Calculated properties

According to r²SCAN, Y4GaSn (C2/c) has a mean Bader basin volume V_Bader of Y of 23.0 Å^3, a mean Bader basin volume V_Bader of Ga of 33.5 Å^3 and a mean Bader basin volume V_Bader of Sn of 45.9 Å^3. According to r²SCAN, tetragonal Al2Ga2Pr (I4/mmm) has a mean Bader basin volume V_Bader of Pr of 22.0 Å^3, a mean Bader basin volume V_Bader of Ga of 26.3 Å^3 and a mean Bader basin volume V_Bader of Al of 12.3 Å^3. According to r2SCAN+U, Ba4Mn3ScO12 (R-3m) has a mean Bader basin volume V_Bader of Ba of 21.8 Å^3, a mean Bader basin volume V_Bader of Mn of 6.5 Å^3, a mean Bader basin volume V_Bader of Sc of 8.2 Å^3 and a mean Bader basin volume V_Bader of O of 12.6 Å^3. According to r2SCAN+rVV10, orthorhombic GeTaTe4 (Cmc21) has a mean Bader basin volume V_Bader of Ge of 18.2 Å^3, a mean Bader basin volume V_Bader of Ta of 15.2 Å^3 and a mean Bader basin volume V_Bader of Te of 34.1 Å^3. At the r²SCAN level, orthorhombic VGd3O7 (C2221) shows a mean Bader basin volume V_Bader of Gd of 14.4 Å^3, a mean Bader basin volume V_Bader of V of 6.3 Å^3 and a mean Bader basin volume V_Bader of O of 13.6 Å^3. According to r²SCAN, orthorhombic Rh4CrMo (Amm2) has a mean Bader basin volume V_Bader of Mo of 12.8 Å^3, a mean Bader basin volume V_Bader of Cr of 10.1 Å^3 and a mean Bader basin volume V_Bader of Rh of 15.1 Å^3. At the r²SCAN level, SrLaZn3 (Cmcm) shows a mean Bader basin volume V_Bader of Sr of 20.4 Å^3, a mean Bader basin volume V_Bader of La of 28.8 Å^3 and a mean Bader basin volume V_Bader of Zn of 26.8 Å^3. At the r2SCAN+rVV10 level, triclinic C8H6N4OS (P-1) shows a mean Bader basin volume V_Bader of C of 9.5 Å^3, a mean Bader basin volume V_Bader of H of 5.7 Å^3, a mean Bader basin volume V_Bader of O of 16.5 Å^3, a mean Bader basin volume V_Bader of N of 16.6 Å^3 and a mean Bader basin volume V_Bader of S of 15.1 Å^3. According to r²SCAN, cubic AlNiCoSc (F-43m) has a mean Bader basin volume V_Bader of Sc of 9.7 Å^3, a mean Bader basin volume V_Bader of Co of 17.6 Å^3, a mean Bader basin volume V_Bader of Ni of 18.0 Å^3 and a mean Bader basin volume V_Bader of Al of 9.1 Å^3. At the r²SCAN level, tetragonal Sc4P2SeS (I-4m2) shows a mean Bader basin volume V_Bader of Sc of 10.8 Å^3, a mean Bader basin volume V_Bader of P of 27.5 Å^3, a mean Bader basin volume V_Bader of Se of 27.5 Å^3 and a mean Bader basin volume V_Bader of S of 25.8 Å^3. At the r²SCAN level, tetragonal Ga2InTi5 (I4/mcm) shows a mean Bader basin volume V_Bader of Ti of 13.5 Å^3, a mean Bader basin volume V_Bader of In of 28.0 Å^3 and a mean Bader basin volume V_Bader of Ga of 22.1 Å^3. At the r²SCAN level, tetragonal Ca2OTe (P4/nmm) shows a mean Bader basin volume V_Bader of Ca of 13.5 Å^3, a mean Bader basin volume V_Bader of O of 16.1 Å^3 and a mean Bader basin volume V_Bader of Te of 48.6 Å^3. At the r²SCAN level, tetragonal GaPt4Nb9 (I4/mcm) shows a mean Bader basin volume V_Bader of Nb of 15.6 Å^3, a mean Bader basin volume V_Bader of Pt of 19.9 Å^3 and a mean Bader basin volume V_Bader of Ga of 17.4 Å^3. According to r²SCAN, monoclinic Nb2SnC (niobium tin carbide) (C2/m) has a mean Bader basin volume V_Bader of Nb of 14.2 Å^3, a mean Bader basin volume V_Bader of Sn of 24.5 Å^3 and a mean Bader basin volume V_Bader of C of 11.5 Å^3. According to r2SCAN+rVV10, hexagonal mercury(II) oxide has a mean Bader basin volume V_Bader of Hg of 19.8 Å^3 and a mean Bader basin volume V_Bader of O of 12.2 Å^3. At the r2SCAN+rVV10 level, monoclinic C13H10ClNO (P21) shows a mean Bader basin volume V_Bader of C of 10.9 Å^3, a mean Bader basin volume V_Bader of H of 6.3 Å^3, a mean Bader basin volume V_Bader of O of 16.9 Å^3, a mean Bader basin volume V_Bader of N of 14.1 Å^3 and a mean Bader basin volume V_Bader of Cl of 31.6 Å^3.